DFT results

When Ga5AlP6 in Cm, #8 is calculated with PET-OMAD-S (machine-learned potential), the formation energy from the elements is -0.4 eV/atom.
We ran LAK on YSc2AlN4 in P1 (remark: doubtful: it includes the strain energy of another functional's geometry) and found that its formation energy from the elements is -1.7 eV/atom.
When HfCo6Ge6 in P6/mmm is calculated with PBE, the formation energy from the elements is -0.3 eV/atom.
In the lab, Ge3N4 (phase not stated) shows a formation enthalpy of -65.3 kJ/mol (298 K). We ran PBE on β-germanium nitride (remark: doubtful: it includes the strain energy of another functional's geometry) and found that its formation energy from the elements is 0.0 eV/atom.
When InGaO2 in P4mm is calculated with vdW-DF-C09 (remark: doubtful: it relaxed to a cell whose proportions differ from the given one's by over 8%), the formation energy from the elements is -1.2 eV/atom.
When HfTiSi2O8 in I-4m2, #119 is calculated with LAK, the formation energy from the elements is -3.3 eV/atom.
We ran LDA on Hg2Sb2Te5 in P-3m1, #164 (remark: doubtful: it includes the strain energy of another functional's geometry) and found that its formation energy from the elements is -0.1 eV/atom.
We ran r2SCAN on Pb3ZrHf2O9 in Pmm2, #25 and found that its formation energy from the elements is -2.7 eV/atom.
We ran MACE-MPA-0 (machine-learned potential) on Zn3PBi in Pmm2, #25 and found that its formation energy from the elements is 0.0 eV/atom.
Experimentally, TiC (Fm-3m) has a formation enthalpy of -184.6 kJ/mol (298 K). We ran PBE on TiC (titanium carbide) in P3m1, #156 and found that its formation energy from the elements is 0.0 eV/atom.
When Mo3Ru3P2 in Pm, #6 is calculated with PBEsol, the formation energy from the elements is -0.2 eV/atom.
In experiments on CaTe (Fm-3m), the formation enthalpy is -63 kcal/mol, or -1.37 eV/atom. We ran PET-OMat-S (machine-learned potential) on rocksalt calcium telluride in Fm-3m, #225 and found that its formation energy from the elements is -1.7 eV/atom.